Crystal & Symmetry & Case & measured & Functional & Remark & Result \\
\hline
Fe3 V1 Zr2 & R-3m & - & - & MACE-MPA-0 (machine-learned potential) & - & elastic constant C44 32.84 GPa; Poisson's ratio (Hill average) 0.352; longitudinal speed of sound in a polycrystal 5.688 km/s; transverse speed of sound in a polycrystal 2.721 km/s; elastic Debye temperature 369.4 K \\
C2 Pb5 Si1 & R3m & - & - & r2SCAN & - & density of states within about 0.2 eV of the Fermi level 0.230 states/eV per atom \\
Mg2 Sn1 Te4 Tl2 & C2/m & - & - & PET-OMAD-S (machine-learned potential) & - & bulk modulus 23 GPa \\
Ba2In2O5 & C2/m & - & - & PET-OMAD-S (machine-learned potential) & - & lowest optical phonon at the zone centre (negative if imaginary) 81.81 cm⁻¹; mean lattice thermal conductivity at 300 K 2.286 W/(m K); mean lattice thermal conductivity at 300 K with a single isotope of each element 2.288 W/(m K) \\
Pb5SSe2Te2 & R3m & - & - & AM05 & doubtful: it includes the strain energy of another functional's geometry & formation energy -0.45 eV per atom \\
Nb1 Pt3 Ru6 Ta2 & C2/m & 2 GPa & - & HSE06 & - & theoretical band gap 0.00 eV \\
Be4 Se1 Te3 & P-4m2 & 4 GPa & - & mBEEF & - & volume 19.9 Å³ per atom \\
Au3 Nb1 W2 & P4/mmm & - & - & r2SCAN & - & density of states within about 0.2 eV of the Fermi level 0.778 states/eV per atom; Drude plasma energy (mean over directions) 6.644 eV; Drude plasma energy (in the basal plane) 7.327 eV; resistivity times mean free path, ρλ (mean over directions) 6.995 10⁻¹⁶ Ω m²; resistivity times mean free path, ρλ (in the basal plane) 5.447 10⁻¹⁶ Ω m² \\
Ca4 Cl1 I1 N2 & R-3m & - & - & LDA & - & volume 19.4 Å³ per atom \\
Co4 Nb1 Sc1 & F-43m & under biaxial strain of +2% in the (110) plane & - & rMS-RPBEl & - & volume 13.0 Å³ per atom \\
Ag1 Ca1 Pd2 Zn2 & P-3m1 & - & - & r2SCAN & without LO-TO splitting & highest zone-center phonon 203 cm⁻¹ \\
Ga2 Se1 Te2 & Imm2 & under biaxial strain of +2% in the (001) plane & - & r2SCAN & - & volume 30.9 Å³ per atom \\
Mg1 O4 Sn3 & Amm2 & [010]–[100] shear strain: +1.5% & - & r2SCAN+rVV10 & without LO-TO splitting & highest zone-center phonon 584 cm⁻¹ \\
Au2 Ge1 Hg1 Te4 & I-42m & - & - & r2SCAN & without LO-TO splitting & highest zone-center phonon 206 cm⁻¹ \\
alpha-calcium fluoride & - & constrained to the CdF$_2$ lattice & unstrained CaF2 (Fm-3m): band gap 12.0 eV (298 K) & LDA & - & theoretical band gap 7.11 eV \\
Cd2 Cs2 Na2 Se1 Te3 & C2 & - & - & r2SCAN & - & static dielectric constant 11.1 \\
Cu5 Sb1 & C2/m & - & - & PET-MAD-S 1.6 (machine-learned potential) & without LO-TO splitting & highest zone-center phonon 209 cm⁻¹ \\
Pt1 Rh2 Ru1 & I-4m2 & uniaxial [001] strain of +0.5% & - & HSE06 & - & theoretical band gap 0.00 eV \\
paramontroseite VO2 & Pnma & +2.4% biaxial strain in the (010) plane, other dimensions held & unstrained VO2 (P21/c): band gap 0.7 eV (300 K) & PBEsol & - & theoretical band gap 0.00 eV \\
Ca4Bi2O & I4/mmm & - & - & HSE06 & - & theoretical band gap 1.49 eV \\
Mg2 Nb1 Pd3 & P4/mmm & - & - & r2SCAN & - & lattice constant a 2.940 Å; lattice constant c 10.94 Å; density 8.093 g/cm³; mean distance to the nearest neighbour 2.749 Å; mean distance from Pd to its 12 nearest neighbours 2.824 Å \\
Al1 Co1 Ni1 Rh1 & Pmmm & - & - & RPA@PBEsol & doubtful: it includes the strain energy of another functional's geometry & energy of mixing from AlCo2Ni and AlRh2Ni in the P4/mmm structure 9.514 meV/atom \\
Cd3 Mg1 O6 Zn2 & P3m1 & - & - & LMBJ & - & theoretical smallest direct gap 1.669 eV \\
Gd3 Rb1 S6 Tl2 & C2/m & - & - & PBEsol+U+SOC & - & magnetic moment 1.74 μB per atom \\